DFT results

Calculations on a neutral Te atom on As's site in GaAs(111)B-2×2 free of foreign adsorbates (cell cross-section 1.66 nm² parallel to the surface) with HSE06-D3(BJ)//r2SCAN+rVV10 (remark: r2SCAN+rVV10 missed its lab check; the dopant has lost some of that site's bonds) yield a segregation energy from the fifth atomic layer to the top atomic layer (a site that bears an adatom) (negative if favourable) of -0.83 eV.